Simulation summary

1. VMoN₂ [P4/mmm, tetragonal]: DFT-PBEsol density of states within about 0.2 eV of the Fermi level 0.816 states/eV per atom, mean Fermi velocity 3.925 10⁵ m/s, spin polarisation near the Fermi level 8.37 %
2. Sr₂TiMoO₆ [I4/m, tetragonal], ε_biax = -1% in the (110) plane: DFT-PBEsol density of states within about 0.2 eV of the Fermi level 0.305 states/eV per atom, largest spin moment on one atom 0.000 μB, energy relative to the unstrained cell 3.314 meV/atom, mean in-plane stress, positive in tension -4.456 GPa
3. B2 PtTi [Pm3̄m, cubic]: DFT-r2SCAN density of states within about 0.2 eV of the Fermi level 1.338 states/eV per atom, mean Fermi velocity 4.021 10⁵ m/s, elastic constant C11 169.3 GPa, elastic constant C12 217.9 GPa, elastic constant C44 49.18 GPa
4. HfPdAl [F4̄3m, cubic]: optB88-vdW density of states within about 0.2 eV of the Fermi level 1.791 states/eV per atom, mean Fermi velocity 1.494 10⁵ m/s
5. HgAlO₂ [R3̄m, rhombohedral]: optB88-vdW density of states within about 0.2 eV of the Fermi level 0.371 states/eV per atom, mean Fermi velocity 3.570 10⁵ m/s
6. ZrSi [Cmmm, orthorhombic]: PBE+D2 (remark: doubtful: it relaxed to a cell whose proportions differ from the given one's by over 8%) density of states within about 0.2 eV of the Fermi level 0.431 states/eV per atom, energy relative to the Pnma structure 430.3 meV/atom
7. HfTi₃Si₃Ge [Pm, monoclinic], +2% [001] uniaxial strain: rev-vdW-DF2 density of states within about 0.2 eV of the Fermi level 0.331 states/eV per atom
8. LaYTe₆ [Amm2, orthorhombic], ε_biax = +1.6% in the (001) plane: DFT-PBE (remark: doubtful) density of states within about 0.2 eV of the Fermi level 0.304 states/eV per atom
9. Pt₃PdGe₂Si₂ [Pm, monoclinic]: DFT-PBEsol density of states within about 0.2 eV of the Fermi level 0.245 states/eV per atom
10. KLaAl2Ge2 [Pmm2]: DFT-PBEsol density of states within about 0.2 eV of the Fermi level 0.410 states/eV per atom
11. TaNbN₂ [P6̄m2, hexagonal], ε_biax = +2% in the (0001) plane, all other strains zero: DFT-PBEsol density of states within about 0.2 eV of the Fermi level 0.214 states/eV per atom, mean Fermi velocity 4.436 10⁵ m/s
12. B2 IrAl [Pm-3m], -2% uniaxial strain along [111]: DFT-r2SCAN (remark: doubtful) density of states within about 0.2 eV of the Fermi level 0.208 states/eV per atom
13. CuGaS₂ [P3m1, trigonal], ε_biax = +2% in the (0001) plane, all other strains zero: DFT-PBEsol density of states within about 0.2 eV of the Fermi level 0.145 states/eV per atom, energy relative to the unstrained cell 7.894 meV/atom, mean in-plane stress, positive in tension 3.338 GPa
14. Pd₂Zn₃ [P4/mmm, tetragonal]: DFT (LDA) density of states within about 0.2 eV of the Fermi level 0.234 states/eV per atom
15. Ti₂SbAsTe₅ [P3m1, trigonal]: rev-vdW-DF2 density of states within about 0.2 eV of the Fermi level 0.797 states/eV per atom
16. ReZn [Pm3̄m, cubic], lattice fixed to that of MnZn: DFT-PBE density of states within about 0.2 eV of the Fermi level 0.814 states/eV per atom, mean Fermi velocity 5.822 10⁵ m/s, shear modulus (Hill average) 67.33 GPa, Young's modulus (Hill average) 186.8 GPa, elastic constant C11 283.0 GPa, elastic constant C12 272.8 GPa
17. FeAgSi₂ [Pmn2₁, orthorhombic], under 6 GPa: DFT-PBE density of states within about 0.2 eV of the Fermi level 0.220 states/eV per atom, spin polarisation near the Fermi level 63.75 %, largest spin moment on one atom 1.042 μB
18. SnSi₃CGe₃ [Amm2, orthorhombic], uniaxially strained by +2% along [010], zero transverse strain: SCAN density of states within about 0.2 eV of the Fermi level 0.232 states/eV per atom
19. RuPdNiSi₆ [P3m1, trigonal]: vdW-DF-C09 density of states within about 0.2 eV of the Fermi level 0.263 states/eV per atom
20. Au₂In [Amm2, orthorhombic], ε_biax = +3% in the (001) plane: DFT-PBE density of states within about 0.2 eV of the Fermi level 0.306 states/eV per atom, mean in-plane stress, positive in tension 1.029 GPa
21. In₂Al₂NAs₃ [R3m, rhombohedral]: DFT-PBEsol density of states within about 0.2 eV of the Fermi level 0.093 states/eV per atom
22. Ta4VCN4 [Cm], +3% uniaxial strain along [001]: DFT-PBE density of states within about 0.2 eV of the Fermi level 0.394 states/eV per atom, energy relative to the unstrained cell 12.83 meV/atom, uniaxial stress, positive in tension 12.96 GPa
23. TiCo [Pm3̄m, cubic]: DFT-PBEsol (remark: doubtful) density of states within about 0.2 eV of the Fermi level 1.390 states/eV per atom, mean Fermi velocity 3.117 10⁵ m/s
24. InBNP [P3m1, trigonal]: rev-vdW-DF2 density of states within about 0.2 eV of the Fermi level 0.353 states/eV per atom